HSEsol gives Mg11TlSe8S4 (No. 1) a formation enthalpy of -1.33 eV atom⁻¹. r2SCAN+rVV10 gives RbBiO3 (rubidium bismuth oxide) (No. 148) a formation enthalpy of -1.31 eV atom⁻¹. r²SCAN predicts that Mg2IrO4 (magnesium iridium oxide) (No. 74) has a formation enthalpy of -2.03 eV atom⁻¹. r2SCAN+rVV10 predicts that Cs2Au3Sb3 (cesium gold antimonide) (No. 5) has a formation enthalpy of -0.29 eV atom⁻¹. r²SCAN predicts that SrAl4O7 (C2/c) has a formation enthalpy of -3.32 eV atom⁻¹. r2SCAN+rVV10 gives CuCsSiTe2S (No. 20) a formation enthalpy of -0.57 eV atom⁻¹. HSEsol gives KMgBO3 (P213) a formation enthalpy of -2.57 eV atom⁻¹. r²SCAN gives Al4SiC4 (No. 62) a formation enthalpy of -0.21 eV atom⁻¹. r²SCAN gives Mo2GaSi3 (molybdenum gallium silicide) (No. 99) a formation enthalpy of -0.33 eV atom⁻¹. r²SCAN predicts that Ti2VC3 (titanium vanadium carbide) (No. 194) has a formation enthalpy of -0.81 eV atom⁻¹. r2SCAN+U predicts that Cs3Mo2O8 (cesium molybdenum oxide) (No. 1) has a formation enthalpy of -2.05 eV atom⁻¹. r2SCAN+rVV10 gives SrSn2N2 (R-3m) a formation enthalpy of -0.34 eV atom⁻¹. r2SCAN+rVV10 predicts that CuGeSbTe (No. 160) has a formation enthalpy of -0.02 eV atom⁻¹. GGA-PBEsol gives Nd2TbTaN4 (C2/c) a formation enthalpy of -1.51 eV atom⁻¹. r2SCAN+rVV10 gives Cs2S8O25 (P1) a formation enthalpy of -1.38 eV atom⁻¹. r2SCAN+U gives Ba4La8Fe8O29 (barium lanthanum iron oxide) (No. 3) a formation enthalpy of -2.80 eV atom⁻¹.